Calculations on a neutral manganese monovacancy (V_Mn) in GaCoMn2 (space group Imm2) (2b position, fractional coordinates (0, 0.5, 0.25), manganese-rich conditions) with DFT-r2SCAN yield an E_f (unrelaxed) of 1.75 eV and a total moment difference (final − initial) of 4.5 μB.
Calculations on zinc-site praseodymium (Pr_Zn) in Zn5SeS4 (space group I-4m2) (reduced coordinates (0, 0, 0.4), position 4e) with DFT-HSE06 (remark: 4f levels left out) yield an ε(+/0) − Ev of 3.01 eV and a donor ionization energy (+/0) of 0.03 eV.